First-principles data

When ScZrTa4C4 (space group R-3m) is calculated with the RPA on formation and cohesion (on r²SCAN's orbitals), the cohesive energy in the random-phase approximation is 7.84 eV per atom.

When Zr4PtSi4 (space group P2_1/c, no. 14) is calculated with the RPA on formation and cohesion (on r²SCAN's orbitals), the cohesive energy in the random-phase approximation is 6.09 eV per atom.

When Ru7B3 (space group P6_3mc, no. 186) is calculated with the RPA on formation and cohesion (on r²SCAN's orbitals), the cohesive energy in the random-phase approximation is 6.40 eV per atom and the ACFDT-RPA formation energy is -0.11 eV per atom.

When BeTiN2 (space group P-4m2, no. 115) is calculated with the RPA on formation and cohesion (on r²SCAN's orbitals), the cohesive energy in the random-phase approximation is 5.50 eV per atom.